Simulation summary

HSE06 on r²SCAN+rVV10 geometries run on monoclinic (P21/c) Hf0.25Zr0.75O2 with Ca on 3.12% of the cation sites and compensating vacancies on 1.56% of the O sites, stress-free, one quasi-random Zr24Hf7CaO63 cell (remark: not checked against measurements) finished: energy relative to the polar orthorhombic Pca2_1 phase = -59.3 meV per formula unit
DFT (r2SCAN) run on aluminum and phosphorus co-doped tetragonal-phase Hf0.5Zr0.5O2 (P42/nmc), at 6.25% and 6.25% of cation sites, respectively, no applied stress, one SQS realization with cell contents Hf14Zr14Al2P2O64 (remark: the same calculation in r2SCAN+rVV10 missed its lab check; the tetragonal cell is distorted, and is tetragonal only on average) finished: energy relative to the polar orthorhombic Pca2_1 phase = -95.9 meV per formula unit
DFT (PBEsol) run on antipolar orthorhombic (Pbca) Hf0.5Zr0.5O2 with Mg on 3.12% of the cation sites and Ta on 6.25% of the cation sites, stress-free, one quasi-random Zr15Hf14Ta2MgO64 cell (remark: not checked against measurements) finished: energy relative to the polar orthorhombic Pca2_1 phase = -13.7 meV per formula unit
DFT (r2SCAN) run on monoclinic P21/c HfO2 co-doped with Sr (3.12%) and Mo (3.12%) on the cation sublattice, no applied stress, one SQS realization with cell contents Hf30SrMoO64 (remark: not checked against measurements) finished: energy relative to the polar orthorhombic Pca2_1 phase = -49.3 meV per formula unit
DFT (r2SCAN) run on titanium-doped tetragonal-phase Hf0.25Zr0.75O2 (P42/nmc), doping level 6.25% of cation sites, no applied stress, one SQS realization with cell contents Zr23Hf7Ti2O64 (remark: the same calculation in r2SCAN+rVV10 missed its lab check) finished: energy relative to the polar orthorhombic Pca2_1 phase = 30.0 meV per formula unit
r²SCAN+rVV10 run on strontium and tantalum co-doped tetragonal-phase Hf0.5Zr0.5O2 (P42/nmc), at 6.25% and 12.5% of cation sites, respectively, no applied stress, one SQS realization with cell contents Hf13Zr13Ta4Sr2O64 (remark: this method missed its lab check; the tetragonal cell is distorted, and is tetragonal only on average) finished: energy relative to the polar orthorhombic Pca2_1 phase = 3.4 meV per formula unit
HSE06 on r²SCAN+rVV10 geometries run on monoclinic (P21/c) ZrO2 with V on 3.12% of cation sites and N on 1.56% of anion sites, no applied stress, one SQS realization with cell contents Zr31VO63N (remark: not checked against measurements) finished: energy relative to the polar orthorhombic Pca2_1 phase = -59.9 meV per formula unit
DFT (LDA) run on antipolar orthorhombic (Pbca) HfO2 with N on 3.12% of the anion sites and F on 3.12% of the anion sites, stress-free, Hf32O60N2F2 cell (remark: not checked against measurements) finished: energy relative to the polar orthorhombic Pca2_1 phase = -17.1 meV per formula unit
DFT (PBEsol) run on yttrium-doped tetragonal Hf0.25Zr0.75O2 (space group P42/nmc) with Y on 12.5% of its cation sites and compensating vacancies on 3.12% of its O sites, no applied stress, one SQS realization with cell contents Zr21Hf7Y4O62 (remark: the same calculation in r2SCAN+rVV10 missed its lab check; a more distorted form of the stress-free polar phase is lower) finished: energy relative to the polar orthorhombic Pca2_1 phase = -43.1 meV per formula unit
r²SCAN+rVV10 run on antipolar orthorhombic (Pbca) ZrO2 with Al on 6.25% of the cation sites, Si on 3.12% of the cation sites and compensating vacancies on 1.56% of the O sites, stress-free, one quasi-random Zr29Al2SiO63 cell (remark: not checked against measurements; the polar phase is strongly distorted) finished: energy relative to the polar orthorhombic Pca2_1 phase = 15.9 meV per formula unit
DFT (PBEsol) run on antipolar orthorhombic (Pbca) Hf0.5Zr0.5O2 with Cr on 18.8% of the cation sites and compensating vacancies on 4.69% of the O sites, stress-free, one quasi-random Hf13Zr13Cr6O61 cell (remark: not checked against measurements) finished: energy relative to the polar orthorhombic Pca2_1 phase = 22.5 meV per formula unit
DFT (LDA) run on non-polar orthorhombic (Pbcn) HfO2 with S on 6.25% of the anion sites, Hf32O60S4 supercell, zero stress (remark: not checked against measurements) finished: energy relative to the polar orthorhombic Pca2_1 phase = 65.6 meV per formula unit
DFT (r2SCAN) run on monoclinic (P21/c) Hf0.5Zr0.5O2 with La on 6.25% of the cation sites, compensating vacancies on 1.56% of the O sites and uncompensated vacancies on 3.12% of the O sites, stress-free, one quasi-random Hf15Zr15La2O61 cell (remark: not checked against measurements) finished: energy relative to the polar orthorhombic Pca2_1 phase = -21.2 meV per formula unit
r²SCAN+rVV10 run on La,Cl-codoped t-ZrO2 (P42/nmc) with 6.25% La on the cation sublattice and 3.12% Cl on the anion sublattice, no applied stress, one SQS realization with cell contents Zr30La2O62Cl2 (remark: this method missed its lab check; the tetragonal cell is distorted, and is tetragonal only on average) finished: energy relative to the polar orthorhombic Pca2_1 phase = 18.3 meV per formula unit
r²SCAN+rVV10 run on strontium-doped tetragonal Hf0.25Zr0.75O2 (space group P42/nmc) with Sr on 3.12% of its cation sites and compensating vacancies on 1.56% of its O sites, no applied stress, one SQS realization with cell contents Zr24Hf7SrO63 (remark: this method missed its lab check) finished: energy relative to the polar orthorhombic Pca2_1 phase = 24.3 meV per formula unit
DFT (r2SCAN) run on monoclinic P21/c ZrO2 co-doped with Ca (3.12%) and W (3.12%) on the cation sublattice, no applied stress, one SQS realization with cell contents Zr30CaWO64 (remark: not checked against measurements) finished: energy relative to the polar orthorhombic Pca2_1 phase = -44.2 meV per formula unit
DFT (LDA) run on monoclinic (P21/c) Hf0.75Zr0.25O2 with Ti on 3.12% of the cation sites, stress-free, one quasi-random Hf23Zr8TiO64 cell (remark: not checked against measurements) finished: energy relative to the polar orthorhombic Pca2_1 phase = -49.0 meV per formula unit
HSE06 on r²SCAN+rVV10 geometries run on monoclinic P21/c Hf0.5Zr0.5O2 co-doped with La (12.5%) and Mo (6.25%) on the cation sublattice, no applied stress, one SQS realization with cell contents Hf13Zr13La4Mo2O64 (remark: not checked against measurements; the monoclinic phase is strongly distorted) finished: energy relative to the polar orthorhombic Pca2_1 phase = -46.3 meV per formula unit
DFT (r2SCAN) run on magnesium-doped Hf0.75Zr0.25O2, antipolar orthorhombic phase (Pbca), 6.25% of cation sites doped, 3.12% of oxygen sites vacant as compensation, no applied stress, one SQS realization with cell contents Hf23Zr7Mg2O62 (remark: not checked against measurements) finished: energy relative to the polar orthorhombic Pca2_1 phase = -13.7 meV per formula unit
HSE06 on r²SCAN+rVV10 geometries run on tetragonal (P42/nmc) HfO2 with Ag on 6.25% of the cation sites and compensating vacancies on 4.69% of the O sites, stress-free, one quasi-random Hf30Ag2O61 cell (remark: the same calculation in r2SCAN+rVV10 missed its lab check; the tetragonal cell is distorted, and is tetragonal only on average) finished: energy relative to the polar orthorhombic Pca2_1 phase = -22.6 meV per formula unit
DFT (r2SCAN) run on t-phase (P42/nmc) Hf0.5Zr0.5O2 with Al and Gd dopants on 3.12% and 3.12% of the cation sites and compensating vacancies on 1.56% of the O sublattice, no applied stress, one SQS realization with cell contents Hf15Zr15AlGdO63 (remark: the same calculation in r2SCAN+rVV10 missed its lab check) finished: energy relative to the polar orthorhombic Pca2_1 phase = 13.9 meV per formula unit
DFT (PBEsol) run on Sc,H-codoped t-HfO2 (P42/nmc) with 6.25% Sc on the cation sublattice and 3.12% H on the anion sublattice, no applied stress, one SQS realization with cell contents Hf30Sc2O62H2 (remark: the same calculation in r2SCAN+rVV10 missed its lab check) finished: energy relative to the polar orthorhombic Pca2_1 phase = 64.9 meV per formula unit
HSE06 on r²SCAN+rVV10 geometries run on antipolar orthorhombic (Pbca) HfO2 with Si on 3.12% of the cation sites and Sn on 3.12% of the cation sites, stress-free, one quasi-random Hf30SiSnO64 cell (remark: not checked against measurements) finished: energy relative to the polar orthorhombic Pca2_1 phase = 5.0 meV per formula unit
DFT (r2SCAN) run on scandium and vanadium co-doped tetragonal-phase HfO2 (P42/nmc), at 3.12% and 3.12% of cation sites, respectively, no applied stress, one SQS realization with cell contents Hf30ScVO64 (remark: the same calculation in r2SCAN+rVV10 missed its lab check; the tetragonal cell has distorted in this method) finished: energy relative to the polar orthorhombic Pca2_1 phase = 43.9 meV per formula unit